Simulation summary

crystal  system  method  result
Al(CH3)F2 adsorbed on Al-terminated D023-ZrAl3(110)  -  rev-vdW-DF2  zero-point energy change on adsorption (ΔZPE) 0.01 eV; Bader charge on the adsorbate (net) -1.05 e; ΔΦ_ads at an area of 1.47 nm² per adsorbate 0.18 eV; highest adsorbate normal-mode frequency (harmonic approximation) 2998 cm⁻¹
Al(C2H5)2(acac) adsorbed on Al/Cu-terminated θ-CuAl2(101)  acac: acetylacetonate  rev-vdW-DF2  zero-point energy change on adsorption (ΔZPE) -0.01 eV; Bader charge on the adsorbate (net) -1.39 e; ΔΦ_ads at an area of 1.88 nm² per adsorbate -0.21 eV; highest adsorbate normal-mode frequency (harmonic approximation) 3052 cm⁻¹